According to RPBE on r²SCAN+rVV10 geometries, a shorted capacitor of wurtzite Al0.67Sc0.33N (0001) between Ti-ended TiC(111) electrodes (8 cation planes thick, ordered alloy with zigzag chains of the rarer cation, rock-salt TiC strained to fit the film, abrupt single-domain model) (remark: not checked against measurements; the electrode is strained by up to 7.1%; a band edge is near the Fermi level in r2SCAN+rVV10, so carriers may spill into the film) has an out-of-plane electric field in the film (negative when opposite to the polarization) of -2.3 MV/cm.
At the r²SCAN-D4//ωB97X-D3(BJ) level, the gas-phase dissociative ionization e⁻ + HfCl4(PMe3) → HfCl4 + PMe3⁺ + 2 e⁻ (remark: not checked against measurements) shows a 0 K thermochemical limit for the reaction of 8.55 eV.
According to rev-vdW-DF2, CH3N(CH3)CH2CHN(CH3)CH3 adsorbed on Ni-terminated δ-Ni2Si(100) (axes b < a < c) (remark: this method missed its lab check) has an energy of formation from CH4(g), NH3(g) and H2(g) of 3.93 eV.
At the r²SCAN molecular dynamics level, one impact of a neutral 35 eV Ar atom on clean W(110) (0° off-normal, 0 K slab, initial line of flight 0.87 Å from W in the top layer and 0.84 Å from W at z = 2.1 Å, depth z positive into the slab from the outermost host atom) (remark: one trajectory, not a mean) shows a distance from the projectile to the nearest atom at 1 fs of 4.26 Å, a distance from the projectile to the nearest atom at 6 fs of 3.63 Å, a distance from the projectile to the nearest atom at 11 fs of 3.00 Å, a distance from the projectile to the nearest atom at 16 fs of 2.39 Å, a distance from the projectile to the nearest atom at 21.3 fs of 1.81 Å and a distance from the projectile to the nearest atom at 26.4 fs of 1.52 Å.
According to r2SCAN meta-GGA, N at the coincidence interface of Ir(111) with Ta-terminated WC-type TaN(0001) (one solute atom per 1.02 nm², matched at 16:13 surface cells, rotated by 13.9°, TaN strained by 2.7% and 2.7%) (remark: not checked against measurements; an idealized interface, with no sites tried inside the TaN) has a min E_seg vs. interstitial solute in bulk Ir (E_seg < 0: segregation favored) of -3.09 eV.
At the HSE06 hybrid DFT level, Se_O in monoclinic indium gallium zinc oxide (space group P2/m, monoclinic) (ordered-cation cell, O site, neighbours 2 Ga + 2 Zn, d_avg = 2.03 Å, M = 1 μB (q = +3), M = 0 μB (q = +2), metastable at q = +3) (remark: one charge is never the lowest (negative U); one charge would lose its carrier to a band; such values missed their lab check) shows an effective phonon energy at charge +3, +3/+2 configuration coordinate of 17 meV, a Franck–Condon energy E_FC in final charge state +2, from the ground-state geometry of initial charge state +3 of 1.25 eV, a S_HR in charge state +2, from the geometry of charge state +3 of 54, an effective phonon energy at charge +2, +3/+2 configuration coordinate of 20 meV and an emission linewidth at 0 K for electron capture by the +3 charge state of 0.48 eV.
At the PBEsol on HSE06 geometries level, N_i–Al_Ga in α-gallium mononitride (charge +1, spin 1, about Cs symmetry, nucleus: Ga with 4 N at 1.90 to 1.96 Å, 1.96 Å from the atom with the most spin, mean of 2 alike) (remark: the isotropic part lacks core polarization) shows an A_iso(⁶⁹Ga) of 52.9 MHz and a b(⁶⁹Ga) (axial hf term, A∥ = a + 2b) of 11.8 MHz.
According to r2SCAN meta-GGA, P segregated at the Σ9 (114)[1-10] symmetric tilt grain boundary in fcc Rh (X_Rh substitutional at the GB, distance to GB plane 1.4 Å, one X atom per 1.23 nm²) (remark: this method missed its lab check) has a ΔE_seg (bulk Rh substitutional reference, negative = exothermic segregation) of -0.80 eV.
According to ωB97M-V//ωB97X-D3(BJ), gaseous FeCl(CO)2⁺ (cation of: dicarbonylchloroiron) has a lowest-energy spin multiplicity of 5.
According to TASK, hydrogen interstitial near the heterointerface of an amorphous Al2O3 film on amorphous In3GaZn2O8 (depth of 5.3 Å in amorphous In3GaZn2O8 from interface 1, 1 O neighbor(s) in charge state +1, 1 In and 1 Zn neighbor(s) in charge state -1) (remark: one site in one model; shallow levels aren't counted) has a most stable charge state over the full E_F range of the a-In3GaZn2O8 bandgap of 1 e.
According to r2SCAN meta-GGA, the boundary in a bicrystal of WC-type MoP twinned on (10-13) (remark: not checked against measurements) has a GB energy of 1.444 J/m² and an excess volume per unit area of 0.39 Å.
According to HSE06 on r²SCAN geometries, an O atom (of a hydroxyl; neighbours In at 2.24 Å (which has 5 O), In at 2.29 Å (6 O), In at 2.31 Å (5 O); H at 0.986 Å; 0.99 Å from the defect) at an O vacancy holding two H (charge +2; as one H on metal and a hydroxyl; the missing O was bonded to 1 In, 1 Ga and 1 Zn; nearest metals Ga at 1.8 Å, Zn at 2.1 Å, In at 2.1 Å, Ga at 3.0 Å and Zn at 3.6 Å) in amorphous oxide with a metal composition of In:Ga:Zn = 2:1:1 (remark: such values missed their lab check; a learned potential made the glass; includes a lasting rearrangement of the glass) has a ¹⁷O quadrupolar coupling constant C_Q of -4.64 MHz and an electric field gradient asymmetry parameter of 0.57.
At the HSE06 hybrid DFT level, V_O in rutile titanium(IV) oxide (space group P42/mnm, tetragonal) (charge 0, spin 1, about C1 symmetry, nucleus: O with 3 Ti at 1.75 to 2.03 Å, 5.78 Å from the atom with the most spin) shows a PAW-sphere p spin population of the atom of -0.009 electrons.
At the HSE06//r²SCAN+rVV10 level, the removal of one surface atom as SiCl2(g) on partially Cl-substituted Si(110):H (one H per top Si atom, 4.8 H nm⁻² exchanged for Cl) (surface area of 1.25 nm² per cell) (remark: not checked against measurements; an upper bound) shows an energy cost of removal at the easiest site found, with any ligands abstracted from the surface of 4.84 eV.
According to rev-vdW-DF2//r²SCAN+rVV10, HfCp2Me2 adsorbed on bare α-MoO3(010) (coverage 0.77 per nm², reacted: its Hf on 1 O, rearranged, and in the adsorbate 1 Hf-C bond opened and 1 Hf-H and 1 C-C bonds formed) (remark: not checked against measurements; electrons probably enter the slab's conduction band, so it's sensitive to the cell and method; other products may be lower) has a ΔE_ads, reactive, from the gas phase (exothermic < 0) of -3.26 eV.
According to r²SCAN-D4//ωB97X-D3(BJ), the gas-phase dissociative ionization e⁻ + W(PH3) → W + PH3⁺ + 2 e⁻ (remark: not checked against measurements; includes a large, rough spin-orbit shift; a ground state's spin is unsure; the neutral has a lower form) has a 0 K thermochemical limit for the reaction of 10.24 eV.
According to LAK on r²SCAN geometries, an O atom (neighbours Zn at 1.96 Å (which has 4 O), Zn at 2.01 Å (4 O), In at 2.10 Å (5 O), In at 2.23 Å (5 O); 2.5 Å from the defect) at interstitial H (charge 0; as H on metal; nearest metals Zn at 1.8 Å, Zn at 2.0 Å, In at 2.4 Å, Zn at 2.6 Å and In at 3.0 Å) in amorphous oxide with a metal composition of In:Ga:Zn = 1:1:4 (remark: a learned potential made the glass; the structure isn't a minimum in HSE06; this form is never the stable one in HSE06) has a s-like net spin within the atom's PAW radius of 0.003 electrons and an atomic p spin population (PAW sphere) of 0.057 electrons.
According to LAK on r²SCAN geometries, an In atom (bonded to 5 O; 2.74 Å from the defect) at an O vacancy holding one H (charge +1; as H on metal; the missing O was bonded to 2 In and 2 Ga; nearest metals Ga at 1.8 Å, Ga at 2.2 Å, In at 2.3 Å, In at 2.7 Å and Ga at 3.5 Å) in amorphous indium gallium oxide with an atomic In:Ga ratio of 1:2 (remark: such values missed their lab check, which had only other elements; a learned potential made the glass; includes a lasting rearrangement of the glass) has a ¹¹⁵In C_Q of 472 MHz.
According to PBE0-D3(BJ)//ωB97X-D3(BJ), an intermediate of the gas-phase ligand exchange Pt(MeCp)(CH3)3 + AlCl3 → Pt(CH3)3Cl + Al(MeCp)Cl2 (on the singlet surface, new bonds made with the old ones still present) (remark: not checked against measurements) has a H_rel (298 K, separated reactants as zero) of -97.4 kJ/mol.
At the PBEsol (partly with r²SCAN force constants) + T-matrix and Boltzmann transport level, P_O in monoclinic hafnium(IV) oxide (3-fold O site, q = +5, relaxed to an off-site P_i–V_O-like geometry, no phonon–carrier scattering, defect density 1e20 cm⁻³, isotropic average) (remark: the same calculation in r2SCAN missed its lab check on dopants that give free carriers; the defect's scattering is probably a little low; the host's anharmonic force constants fit less well than usual) shows a κ_L at 200 K of 11.9 W/(m K), a κ_L at 400 K of 6.98 W/(m K) and a κ_L at 600 K of 5.15 W/(m K).
According to r2SCAN meta-GGA, a Ga atom (bonded to 4 O; to 5 O without the defect; 2.55 Å from the defect) at interstitial H (charge -1; as H on metal; nearest metals Ga at 1.6 Å, Ga at 2.5 Å, Ga at 2.8 Å, Ga at 3.0 Å and Ga at 3.3 Å) in amorphous Ga-Zn oxide (Ga:Zn = 5:1) (remark: not checked against measurements; a learned potential made the glass; usually not the lowest form at this charge; without the cell's charged background, about 0.2 eV higher per unit of positive charge; with the core hole its sign may differ) has a ΔE_B(Ga 1s, initial state) with respect to the pristine-film Ga average of -0.57 eV and a defect-induced initial-state shift in the Ga 1s binding energy of the same atom of -0.17 eV.
At the r2SCAN meta-GGA level, the intrinsic stacking fault on (111) in a random diamond-cubic Si0.333Ge0.667 alloy (no segregation) (remark: this method missed its lab check) shows a stacking fault energy (SFE) of 66.5 mJ/m².
At the PBE0-D3(BJ)//ωB97X-D3(BJ) level, the gas-phase dissociative ionization e⁻ + nOctSH → CH3CH2CH2CH2CH2CH2CH2 + CH2SH⁺ + 2 e⁻ (parent molecule: 1-octanethiol) (remark: not checked against measurements) shows a 0 K thermochemical limit for the reaction of 11.07 eV.
According to DFT-LDA, wurtzite-structure AlN containing 4.17 at.% zinc and 4.17 at.% silicon relative to total cations (fully relaxed Al44Zn2Si2N48 supercell, one special quasi-random structure) (remark: the same calculation in r2SCAN+rVV10 missed its lab check) has an ion-clamped dielectric constant perpendicular to c of 4.52 and an ε_zz^∞ (z ∥ c) of 4.74.
At the r²SCAN-D4//PBE0-D3(BJ) level, the gas-phase reaction Al(iBu)Cl2 → AlCl2 + iBu (remark: not checked against measurements) shows a bond strength as the dissociation enthalpy at T = 298 K of 304.9 kJ/mol.
According to PBEsol ΔSCF on r²SCAN+rVV10 geometries, an N atom (in C9H24N3Zr; bonded to 2 C and Zr, and to Zr of the surface; one of 2 alike) of the adsorbed product of the step O-H* + Zr(NEtMe)4 → O-Zr(NEtMe)3* + HNEtMe on hydroxylated monoclinic ZrO2(-111), with 4.5 bridging OH per nm² (coverage 0.75 per nm²) (remark: its lab check passed, but had no case like this; the product may have lower forms) has a BE(N 1s) relative to E_vac of the surface prior to adsorption (single-line experimental calibration) of 402.64 eV.
According to LC-ωPBE-D3(BJ)/SMD//B3LYP-D4, aqueous Ga-P scission with OH⁻ as the etching species (Ga(OH)2(H2O)-PH2 cluster for GaP) (reactants plus 6 explicit H2O, etchant conc. 1 M, hydrolysis route) (remark: this method missed its lab check; in ωB97M-V/SMD it lies below a neighboring minimum, so is no barrier from that side; includes the metal's uptake of water; the metal may hold too few waters) has a Gibbs free energy of the second transition state (H transfer) relative to the separated reactants at 25 °C of 17.0 kJ/mol.
According to r²SCAN-D4//ωB97X-D3(BJ), the gas-phase dissociative electron attachment e⁻ + GaMe2(NH2) → GaMe(NH2) + CH3⁻ (remark: not checked against measurements) has a 0 K thermochemical limit for the reaction of 3.15 eV.
According to r²SCAN+rVV10, one magnesium atom on an unsupported, defect-free monolayer of GaSe (adatom at its binding site) (remark: this method missed its lab check) has a vertical distance from the sheet midplane of 5.22 Å.
According to transition-state theory on rev-vdW-DF2//r²SCAN+rVV10, RuO4 adsorbed on a full inhibitor layer of 3-hexyne (bound by hexyne → C6H9* + ½ H2; 2.7 per nm²) on clean Cu(111) (supercell area 1.48 nm², p_gas = 10 Pa) (remark: not checked against measurements; the inhibitors move aside, over an unknown barrier; with estimated vibrations) has a lg θ_eq for molecular adsorption at 250 °C, with no reactions considered of 0.0.
According to rev-vdW-DF2, SiFN(CH3)2* on Si-terminated CoSi2(111) has a minimum bond length from adsorbed-species nitrogen to surface silicon of 2.05 Å, a minimum bond length from adsorbed-species silicon to surface cobalt of 2.17 Å, a shortest Si-Si bond length at the adsorbate/surface interface of 2.36 Å, a maximum C-N bond length within the adsorbate of 1.49 Å, a r(N–Si) within the adsorbate of 1.86 Å and a r(Si–F) within the adsorbate of 1.62 Å.
According to r²SCAN+rVV10, O-deficient orthorhombic Pca2_1 Hf0.25Zr0.75O2 with uncompensated vacancies on 1.56% of the O sites (fully relaxed, one Zr24Hf8O63 special quasirandom structure (SQS), single-domain, x_1 along the long axis and x_3 along P, with P referenced to fluorite) (remark: not checked against measurements) has an e33 piezoelectric coefficient of -1.78 C/m2, an e31 piezoelectric coefficient of -1.55 C/m2, an e32 piezoelectric coefficient of -1.76 C/m2, an e15 piezoelectric coefficient of -0.23 C/m2 and an e24 piezoelectric coefficient of 0.70 C/m2.